Calculated properties

formula; case; theory; remark; result
clean (110) surface of tungsten; one impact of a neutral 50 eV Ar atom, incident angle 75° (0° = normal), undeflected path 1.83 Å from one W and 1.43 Å from a second, both in the top layer, sample at 0 K, depths referenced to the topmost host atom, negative outward; r2SCAN molecular dynamics; one trajectory, not a mean; "kinetic energy of the projectile (at 0.8 fs) 50.02 eV; kinetic energy of the projectile (at 5 fs) 49.99 eV; kinetic energy of the projectile (at 9.2 fs) 49.99 eV; kinetic energy of the projectile (at 13.4 fs) 49.95 eV; kinetic energy of the projectile (at 17.6 fs) 49.94 eV; kinetic energy of the projectile (at 21.8 fs) 49.92 eV"
reconstructed F-terminated amorphous Al2O3; one impact of a neutral 15 eV Ar atom, normal-incidence trajectory aimed 0.1 Å off the highest atom (F), 0.07 Å from F at height 1.3 Å above the top and 0.98 Å from top-level Al, slab at 0 K, depths from the highest host atom, positive downward; r2SCAN molecular dynamics; "the total energy wasn't well conserved; one trajectory, not a mean; a learned potential made the glass"; "kinetic energy of the projectile (at 105.2 fs) 0.38 eV; kinetic energy of the projectile (at 147.1 fs) 0.17 eV; kinetic energy of the projectile (at 188.8 fs) 0.14 eV; kinetic energy of the projectile (at 229.9 fs) 0.28 eV; kinetic energy of the projectile (at 313.9 fs) 0.35 eV; kinetic energy of the projectile (at 355.9 fs) 0.35 eV"
bare Mo(110); one impact of a neutral 25 eV Ar atom, incident along the normal, aimed at a point 0.1 Å from the highest Mo atom, on a line that passes 0.10 Å from Mo at the top and 1.47 Å from Mo 2.1 Å below the top, slab at 0 K, depths below the host's highest atom, negative above it; r2SCAN molecular dynamics; one trajectory, not a mean; "kinetic energy of the projectile (at 1.2 fs) 25.03 eV; kinetic energy of the projectile (at 7.1 fs) 25.03 eV; kinetic energy of the projectile (at 13 fs) 24.91 eV; kinetic energy of the projectile (at 19 fs) 23.77 eV; kinetic energy of the projectile (at 25.5 fs) 11.45 eV; kinetic energy of the projectile (at 28.5 fs) 2.02 eV"
Si(100)-(2×1), with one Br on each dimer atom; one impact of a neutral 25 eV Cl atom, incident along the normal, on a line that passes 0.93 Å from Br 2.1 Å above the top and 0.70 Å from Si at the top, slab at 0 K, depths below the host's highest atom, negative above it; r2SCAN molecular dynamics; one trajectory, not a mean; "kinetic energy of the projectile (at 30.4 fs) 12.23 eV; kinetic energy of the projectile (at 37.9 fs) 13.74 eV; kinetic energy of the projectile (at 76.6 fs) 1.49 eV; kinetic energy of the projectile (at 209.7 fs) 0.48 eV; kinetic energy of the projectile (at 321 fs) 1.05 eV; kinetic energy of the projectile (at 429 fs) 0.33 eV"
amorphous SiO2 with 4.1 Si-CH3 per nm²; one impact of a neutral 25 eV H atom, incidence along the normal, b = 1.28 Å to H at height 1.7 Å above the top and b = 1.40 Å to C at height 0.8 Å above the top, aimed 0.1 Å from the highest Si atom, slab at 0 K, depths referenced to the host's highest atom, positive below, negative above; r2SCAN molecular dynamics; "the pseudopotentials make the closest collision's repulsion too low; one trajectory, not a mean; a learned potential made the glass"; "kinetic energy of the projectile (at 0.1 fs) 25.01 eV; kinetic energy of the projectile (at 1 fs) 25.00 eV; kinetic energy of the projectile (at 2 fs) 24.95 eV; kinetic energy of the projectile (at 2.9 fs) 24.71 eV; kinetic energy of the projectile (at 3.8 fs) 24.10 eV; kinetic energy of the projectile (at 4.7 fs) 23.26 eV"
unterminated amorphous InGaZnO4; one impact of a neutral 35 eV Ar atom, incidence ⊥ surface, O 0.86 Å off the incident axis at depth 2.0 Å, Zn 1.02 Å off it at depth 2.0 Å, slab T = 0 K, depth from the top host atom (+ below, − above); r2SCAN molecular dynamics; "one trajectory, not a mean; a learned potential made the glass"; "kinetic energy of the projectile (at 34.2 fs) 2.99 eV; kinetic energy of the projectile (at 54.8 fs) 1.55 eV; kinetic energy of the projectile (at 112 fs) 0.77 eV; kinetic energy of the projectile (at 144.1 fs) 0.88 eV; kinetic energy of the projectile (at 174.1 fs) 0.92 eV; kinetic energy of the projectile (at 232.9 fs) 0.93 eV"
single-layer WSe2 nanosheet; one impact of a neutral 25 eV Xe atom, normal incidence, on a line 0.51 Å from Se at the top and 1.48 Å from W 1.7 Å below the top, slab at 0 K, depth measured down from the highest host atom, negative above it; r2SCAN molecular dynamics; one trajectory, not a mean; "kinetic energy of the projectile (at 75.3 fs) 1.03 eV; kinetic energy of the projectile (at 119.7 fs) 0.66 eV; kinetic energy of the projectile (at 161.7 fs) 1.68 eV; kinetic energy of the projectile (at 203.7 fs) 1.99 eV; kinetic energy of the projectile (at 239.7 fs) 2.01 eV"
clean (111) surface of copper; one impact of a neutral 25 eV Cl atom, incident perpendicular to a 0 K slab, targeted 0.1 Å from the uppermost Cu atom, undeflected path passing 0.10 Å from a top Cu atom and 1.36 Å from one 2.1 Å below the top, depths positive below and negative above the uppermost host atom; r2SCAN molecular dynamics; one trajectory, not a mean; "kinetic energy of the projectile (at 46.8 fs) 3.12 eV; kinetic energy of the projectile (at 64.2 fs) 2.41 eV; kinetic energy of the projectile (at 82.7 fs) 1.85 eV; kinetic energy of the projectile (at 103.6 fs) 1.46 eV; kinetic energy of the projectile (at 126.9 fs) 1.21 eV"
GaN(0001) with 75% of a monolayer of Cl, counted per top Ga atom; one impact of a neutral 25 eV Ar atom, θ = 0°, aim point 0.1 Å from the topmost Ga atom, impact parameters 1.78 Å to Cl at 1.8 Å above the top and 1.85 Å to Cl at 1.8 Å above the top, T = 0 K, depth positive below the host's topmost atom and negative above; r2SCAN molecular dynamics; "the total energy wasn't well conserved; one trajectory, not a mean"; "kinetic energy of the projectile (at 41.8 fs) 5.69 eV; kinetic energy of the projectile (at 46.4 fs) 4.73 eV; kinetic energy of the projectile (at 138.4 fs) 0.60 eV; kinetic energy of the projectile (at 220.3 fs) 1.39 eV; kinetic energy of the projectile (at 270.8 fs) 1.49 eV; kinetic energy of the projectile (at 338.2 fs) 1.58 eV"
monolayer of WS2; one impact of a neutral 5 eV H atom, incident along the normal, on a line that passes 0.49 Å from S at the top and 1.42 Å from W 1.6 Å below the top, slab at 0 K, depths below the host's highest atom, negative above it; r2SCAN molecular dynamics; one trajectory, not a mean; "kinetic energy of the projectile (at 0.3 fs) 5.03 eV; kinetic energy of the projectile (at 2.3 fs) 5.04 eV; kinetic energy of the projectile (at 4.3 fs) 5.04 eV; kinetic energy of the projectile (at 6.4 fs) 4.38 eV; kinetic energy of the projectile (at 7.8 fs) 1.43 eV; kinetic energy of the projectile (at 9.2 fs) 4.37 eV"
bare TiN(100); one impact of a neutral 25 eV Xe atom, incident along the normal, aimed at a point 0.1 Å from the highest Ti atom, on a line that passes 0.10 Å from Ti 0.2 Å below the top and 0.10 Å from N 2.2 Å below the top, slab at 0 K, depths below the host's highest atom, negative above it; r2SCAN molecular dynamics; one trajectory, not a mean; "kinetic energy of the projectile (at 61.8 fs) 3.04 eV; kinetic energy of the projectile (at 102.6 fs) 0.75 eV; kinetic energy of the projectile (at 157.2 fs) 6.31 eV; kinetic energy of the projectile (at 177 fs) 7.26 eV; kinetic energy of the projectile (at 196.6 fs) 7.42 eV; kinetic energy of the projectile (at 234.9 fs) 7.32 eV"
pristine MgO(100); one impact of a neutral 50 eV Ar atom, normally incident, impact parameters 0.62 Å (O, at the top) and 1.48 Å (Mg, at the top), 0 K, depth zero at the highest host atom, positive inward, negative outward; r2SCAN molecular dynamics; one trajectory, not a mean; "kinetic energy of the projectile (at 0.8 fs) 50.04 eV; kinetic energy of the projectile (at 5 fs) 50.02 eV; kinetic energy of the projectile (at 9.2 fs) 49.61 eV; kinetic energy of the projectile (at 13.4 fs) 46.56 eV; kinetic energy of the projectile (at 18 fs) 34.14 eV; kinetic energy of the projectile (at 20.1 fs) 26.71 eV"
initially bare monoclinic HfO2(-111), after adding 10.7 HF per nm²; one impact of a neutral 25 eV Ar atom, θ = 0°, aim point 0.1 Å from the topmost Hf atom, impact parameters 1.08 Å to F at 1.5 Å above the top and 1.79 Å to F at 0.9 Å above the top, T = 0 K, depth positive below the host's topmost atom and negative above; r2SCAN molecular dynamics; "the total energy wasn't well conserved; one trajectory, not a mean"; "kinetic energy of the projectile (at 1.2 fs) 25.01 eV; kinetic energy of the projectile (at 7.1 fs) 24.90 eV; kinetic energy of the projectile (at 13 fs) 23.65 eV; kinetic energy of the projectile (at 19.1 fs) 18.23 eV; kinetic energy of the projectile (at 27.3 fs) 10.30 eV; kinetic energy of the projectile (at 34.1 fs) 2.05 eV"